Computed values

Rb$_3$BiV$_2$O$_8$ (space group #164) / r2SCAN / V quadrupolar coupling constant C$_Q$ (absolute value): 3.07 MHz / position of the highest-frequency peak in the vanadium NQR spectrum: 0.658 MHz
Sc$_3$ZrB$_8$ (space group #191) / r2SCAN / bare intraband plasma frequency ħω_p: 4.62 eV / minimum Drude plasma frequency over polarization directions: 3.87 eV / energy of the lowest plasmon mode: 1.50 eV / energy width of the transparent range above the plasmon: 0.00 eV / percentage of solar radiation absorbed by an opaque slab: 50 % / fraction of daylight transmitted by a 10-nm-thick film: 36 %
La$_3$Ir$_2$Pt$_2$Si$_4$ (space group #71) / r2SCAN / Drude plasma frequency: 2.85 eV / rms Fermi velocity ⟨v_F²⟩^(1/2): 3.18 ×10⁵ m/s / product of resistivity and mean free path: 21.4 ×10⁻¹⁶ Ω m² / smallest intraband plasma frequency: 2.36 eV / Drude plasma energy (maximum over directions): 3.53 eV / ρλ product along the best axis: 14.3 ×10⁻¹⁶ Ω m²
Zr2Al (space group Cmcm) / r2SCAN / reflectance at 450 nm: 54 % / reflectance at 550 nm: 56 % / reflectance at 633 nm: 57 % / reflectance at 650 nm: 57 %
CuSb$_2$ (space group #58) / r2SCAN / density of states at the Fermi level with spin-orbit coupling: 0.42 per eV per atom
La2Pt3AuAs4 (space group P-4m2) / r2SCAN / volume: 20.2 A^3/atom
NaPdPu$_2$S$_4$ (space group #63) / r2SCAN / volume: 22.8 A^3/atom
Mo$_3$Rh$_6$Pt (space group #11) / r2SCAN / DOS(E$_F$): 0.83 per eV per atom
Na$_2$InUBr$_8$ (space group #10) / r²SCAN+U / on-site magnetic moment m_U: 2.76 μB
MgHgTe2 (space group P3m1) / r²SCAN+rVV10 / shear modulus of elasticity: 12.5 GPa / E-modulus: 34.1 GPa / ν: 0.36 / calculated density: 5.85 g/cm3 / bulk modulus of elasticity: 40.4 GPa / A$_U$: 0.32
Pb$_2$CeMnO$_6$ (space group #12) / r²SCAN+U / magnetic moment: 0.00 μ_B/atom
Sc$_3$Ir$_2$ (space group #164) / r2SCAN / product of resistivity and electron mean free path along the least favourable axis: 20.1 ×10⁻¹⁶ Ω m²